First-principles data

Within DFT (LDA), AgNi2InSb in P3m1 is found to have an electronic density of states near the Fermi level (within about 0.2 eV) of 0.347 states/eV per atom.

Within DFT-r2SCAN, trigonal SrMg$_{5}$Bi$_{4}$ in No. 164 is found to have a mean atomic volume of 30 Å3/atom.

Within rSCAN, tetragonal CuNi$_{4}$Al$_{5}$ in No. 123 is found to have an electronic density of states near the Fermi level (within about 0.2 eV) of 0.363 states/eV per atom.

Within rVV10, WCl6 in R-3 (at 2 GPa) is found to have a lowest ω$_{opt}$(Γ) (< 0 if imaginary) of 92.09 cm-1.

tetragonal HfZnIn$_{2}$ in No. 123 was studied in optB86b-vdW, where its lowest ω$_{opt}$(Γ) (< 0 if imaginary) equals 99.85 cm-1.

tetragonal ordered Sr$_{0.5}$Ba$_{0.5}$TiN$_{2}$ in No. 99 was studied in DFT-PBEsol, where its mean atomic volume equals 15 Å3/atom.

W3Mo3Pt2 in P-4m2 was studied in DFT-HSE06, where its electronic density of states near the Fermi level (within about 0.2 eV) equals 0.650 states/eV per atom.

tetragonal CsCd$_{2}$GaSe$_{4}$ in No. 121 was studied in r2SCAN+D3(BJ)-ATM (remark: doubtful), where its static dielectric constant equals 12.